DFT results

formula	space group	case	theory	remark	result
amorphous SiO2 with 4.1 OH per nm²	-	band of the C-H stretch of CH bonded to two C and Hf (5 modes per cell) at the reacting site after the step O-H* + (O)2Hf(C5H5)(NMe2)* → (O)3Hf(C5H5)* + HNMe2 (earlier: HfCp(NMe2)3 binds at O-H and loses NMe2 as HNMe2, then the grafted group loses NMe2 as HNMe2 to another O-H), 1.5 nm² cell	PBEsol	such values missed their lab check in r2SCAN+rVV10; one small patch, and a learned potential made the glass; the product may have lower forms	harmonic wavenumber (intensity-weighted mean) 3153 cm-1
aluminum nitride	-	complex of calcium substituting for aluminum and boron substituting for aluminum, charge -1, Cs symmetry, local vibrational mode: the highest of 3, mainly a stretch of N-B	RPBE at r2SCAN's lattice	-	harmonic wavenumber 1093 cm-1
Si(100)-(2×1)-H phase with all dimers doubly occupied as H–Si–Si–H	-	band of the Ir-Si stretch of Si bonded to Ir and three Si (mixed with the motion of the slab's own bonds; one mode per cell) at the reacting site after the step Si-H* + Ir(acac)3 → Si-Ir(acac)2* + Hacac, cell area 1.2 nm²	PBEsol	the product may have lower forms; less sure, as it couples to atoms that were held	harmonic wavenumber 406 cm-1
hydroxylated α-Al₂O₃(0001) surface with 15.3 bridging OH groups per nm²	-	band of the antisymmetric Ru-C stretch of C bonded to O and Ru (mixed with the skeletal bend at Ru bonded to six C and O; rock of CH3 bonded to C; the lower in wavenumber of 2 such; one mode per cell) at the reacting site after the step Ru(dmbd)(CO)3 → Ru(dmbd)(CO)2* + CO (dmbd = 2,3-dimethylbutadiene), cell area 1.4 nm²	r2SCAN+rVV10	such values missed their lab check in r2SCAN+rVV10; the product may have lower forms	harmonic wavenumber 465 cm-1
bare Mo(110)	-	band of the bend of CH bonded to two C and Ru (the 5th highest in wavenumber of 6 such; 2 modes per cell) at the reacting site after the step RuCp2 → Ru(C5H5)* + C5H5*, 1.1 nm² cell	rev-vdW-DF2	such values missed their lab check in r2SCAN+rVV10; the product may have lower forms	harmonic wavenumber (intensity-weighted mean) 855 cm-1
4H-silicon carbide	P6₃mc, no. 186	complex of phosphorus substituting for silicon and magnesium substituting for silicon, 4H polytype, charge -1, C1 symmetry, local vibrational mode: the 2nd highest of 2, mostly of atoms other than the defect's P, in a phonon gap	PBEsol at r2SCAN's lattice	its lab check passed, but had no case like this	harmonic wavenumber 663 cm-1
a-InGaZnO₄ with 6.9 surface OH sites per nm²	-	band of the Ga-O stretch of OH bonded to Ga (mixed with the Al-C stretch of CH3 bonded to Al; the higher in wavenumber of 2 such; 2 modes per cell) at the reacting site after the step O-H* + O-AlMe2* → (O)2AlMe* + CH4 (earlier: AlMe3 monomer binds at O-H and loses Me as CH4), cell area 1.2 nm²	r2SCAN+rVV10	such values missed their lab check in r2SCAN+rVV10; one small patch, and a learned potential made the glass; noisy force constants; the product may have lower forms	harmonic wavenumber (intensity-weighted mean) 696 cm-1; harmonic wavenumber with D in place of H 668 cm-1
β-Si₃N₄(0001) surface terminated with 6.0 NH₂ and 6.0 NH per nm²	-	band of the skeletal bend at C bonded to O and Ru (mixed with the skeletal bend at Ru bonded to six C and N; the higher in wavenumber of 2 such; one mode per cell) at the reacting site after the step Ru(chd)(CO)3 → Ru(chd)(CO)2* + CO (chd = 1,3-cyclohexadiene), cell area 1.5 nm²	rev-vdW-DF2	such values missed their lab check in r2SCAN+rVV10; the product may have lower forms; less sure, as it couples to atoms that were held	harmonic wavenumber 589 cm-1
clean monoclinic ZrO₂(-111) surface	-	band of the antisymmetric deformation of CH3 bonded to Si (mixed with the antisymmetric deformation of CH3 bonded to N; 7 modes per cell) at the reacting site after the step SiMe3(NMe2) → SiMe3* + NMe2*, cell area 1.3 nm²	rev-vdW-DF2	such values missed their lab check in r2SCAN+rVV10; the product may have lower forms	harmonic wavenumber (intensity-weighted mean) 1405 cm-1
bare Ru(0001)	-	band of the rock of CH3 bonded to N (mixed with the N-C stretch of CH2 bonded to N and Ru; the higher in wavenumber of 2 such; one mode per cell) at the reacting site after the step NMe2* → MeN=CH2* + H* (earlier: NMe2 is adsorbed alone), 1.0 nm² cell	rev-vdW-DF2	such values missed their lab check in r2SCAN+rVV10; the product may have lower forms	harmonic wavenumber 1160 cm-1
bare Ir(111)	-	gain peak (mostly the umbrella of CH3 bonded to Pt) in the infrared difference spectrum (after less before, reacting groups only, field normal to the surface, 20 cm-1 line width) of the step Pt(MeCp)Me3 → C9H15Pt* + H* (Pt(MeCp)Me3 dissociates at a C-H bond of the ring's methyl), 1.0 nm² cell	r2SCAN+rVV10	such values missed their lab check in r2SCAN+rVV10; the product may have lower forms	harmonic wavenumber 1272 cm-1
wurtzite GaN	P63mc	B on Ga's site next to a vacancy of N, charge +1, C3v symmetry, local vibrational mode: the highest of 5, 2-fold degenerate	RPBE at r2SCAN's lattice	-	harmonic wavenumber 955 cm-1
hafnium silicate	I4₁/amd, no. 141	complex of a vacant silicon site and phosphorus substituting for silicon, charge 0, C1 symmetry, local vibrational mode: the highest of 2, mainly a stretch of O-O	HSE06 at r2SCAN's lattice	its lab check passed, but had no case like this; may lie within the host's longitudinal optical band	harmonic wavenumber 1261 cm-1
cubic yttrium oxide	Ia-3, no. 206	complex of a native oxygen interstitial and aluminum substituting for yttrium, charge -2, C1 symmetry, local vibrational mode: the 4th highest of 5	r2SCAN	its lab check passed, but had no case like this; may lie within the host's longitudinal optical band	harmonic wavenumber 654 cm-1; harmonic wavenumber (¹⁸O in place of ¹⁶O at an O 1.83 Å from the defect's Al) 646 cm-1
adsorbate-free MgO(100)	-	band of the rock of CH3 bonded to Si (mixed with the antisymmetric Si-C stretch of CH3 bonded to Si; the 2nd highest in wavenumber of 3 such; one mode per cell) at the reacting site after the step SiMe3(NMe2) → SiMe3* + NMe2*, cell area 1.4 nm²	rev-vdW-DF2	such values missed their lab check in r2SCAN+rVV10; the product may have lower forms	harmonic wavenumber 769 cm-1
zinc-blende InP	F-43m	Si on In's site next to a vacancy of In, charge -1, C1 symmetry, local vibrational mode: the 3rd highest of 7	HSE06 at r2SCAN's lattice	-	harmonic wavenumber (64-site cell, one k-point) 402 cm-1